compound; space group; system; method; result
Pd2 Si1; P-62m; O interstitial, alternative low-energy site, O coordinated by 2 Si, 1.75 Å from the nearest ideal Si position; DFT (r2SCAN); closest O-Si contact 1.71 angstrom
interstitial O at the Σ3 (112)[1-10] symmetric tilt grain boundary in fluorite CoSi2; -; 0.96 at/nm² of solute; DFT (r2SCAN); "smallest distance between an oxygen atom and any silicon atom 1.76 angstrom; Bader-analysis charge state of the oxygen solute (negative = electrons gained) -1.76 e; segregation-induced normal expansion of the grain boundary, relative to the undecorated boundary -0.03 angstrom"
Ru1 Si1; Pm-3m; O bound to the Ru vacancy, O adjacent to 2 Si and 1 Ru; DFT (r2SCAN); "closest O-Si contact 1.76 angstrom; closest O-Ru contact 2.14 angstrom; distance from O to the nearest ideal Ru lattice site (vacant) 1.12 angstrom"
CoSi; P213; O trapped at a vacancy of Si, O next to 1 Si and 3 Co; DFT (r2SCAN); "closest O-Si contact 1.71 angstrom; closest O-Co contact 1.86 angstrom; distance from O to the nearest ideal Si lattice site (vacant) 1.13 angstrom"